the gas-phase reaction CF2C(OH)CHC(CF3)OH → CF2C(O)CHC(CF3)OH + H | a collision-limit estimate on ωB97M-V//PBE0-D3(BJ) with Lindemann falloff (remark: not checked against measurements) | log10 of an upper bound on the rate constant in s⁻¹ (300 °C, in 100 Pa of N2) -10.5